Simulation summary

- InGaZnO<sub>4</sub> in the amorphous state, O atom (neighbours Ga at 1.97 Å (which has 5 O), In at 2.06 Å (5 O), Ga at 2.17 Å (5 O), In at 2.22 Å (6 O)), undefected host, quenched structure no. 8, broadening width 1 eV, energies corrected to reproduce the experimental peak in ZnO: r2SCAN with a full core hole (remark: not checked against measurements; a learned potential made the glass) maximum cross-section σ<sub>max</sub> of the 1st of 3 O K-edge absorption peaks 1.44 Mb, X-ray absorption cross-section σ at the 2nd of 3 O K-edge peaks 0.53 Mb, σ<sub>abs</sub> at the 3rd of 3 O K-edge peaks 0.72 Mb